Calculations on Pca2₁ ZrO2 with Y on 6.25% and Nb on 6.25% of the cation sites ((001) film at -2% biaxial strain, one quasi-random Zr28Y2Nb2O64 cell, uniform polarization reversal with oxygen crossing the cation planes, through Pbcm) with r2SCAN+rVV10 (remark: this method missed its lab check; real films switch at far lower fields) yield an intrinsic coercive field from the path's steepest slope (forward) of 13.7 MV/cm and an intrinsic coercive field from the path's steepest slope (backward) of 13.5 MV/cm.